Calculated properties

A neutral Al-on-Zr antisite (8-fold site) in Zr4Al3 in Cmmm (28-atom cell, Al-rich) was studied in PET-OMAD-S (machine-learned potential), where its E_form equals -0.19 eV. Within GGA-PBE, Hf4C3N in Pm-3m is found to have an atomic volume of 12.4 Å^3/atom. Within r²SCAN, a Ga-on-Si substitution (GaSi) in rhombohedral Ir4SiGe3 in R3 (1/4 substitution) (remark: doubtful) is found to have a DOS within ~0.4 eV of E_F of 0.233 states/eV per atom. The (001) surface of tetragonal CuNi in P4/nmm (t_film = 7.0 Å) was studied in GGA-PBEsol, where its E_surf equals 1.82 J m⁻². Within rev-vdW-DF2, monoclinic SnGeBi4Te8 in C2/m is found to have an E_f of -0.22 eV per atom. The (11-20) surface of rhombohedral TaHfCN in R3m (t_film = 4.7 Å) was studied in rev-vdW-DF2, where its WF equals 4.16 eV. Within PBE+D3(BJ), a Cr-on-Nb substitution (CrNb) in trigonal NbWS2Se2 in P3m1 (1/4 substitution) is found to have a DOS within ~0.4 eV of E_F of 0.303 states/eV per atom, an electron spin polarization in an energy window around E_F of -29.34 %, a total spin moment per cell of 1.895 μ_B and a maximum spin magnetic moment on a single atom of 1.409 μ_B. Within r2SCAN+D3(BJ), a free-standing 2D crystal of monoclinic WNbS4 in Cm (layer number N = 1) is found to have an E_f of -1.03 eV per atom.